Calculated properties

When ScAuGa (P-62m, #189) is calculated with PET-OMAD-S (machine-learned potential), the ΔH_f is -0.78 eV/atom.
When PdAu₅Ga₂Bi₂ (P3m1, #156) is calculated with DFT (PBEsol), the ΔH_f is -0.09 eV/atom.
We ran DFT (r2SCAN) on NbAl₅ (R32, #155) and found that its ΔH_f is -0.27 eV/atom.
When CrMn₂AlB₄ (Pmmm, #47) is calculated with DFT (r2SCAN), the ΔH_f is -0.32 eV/atom.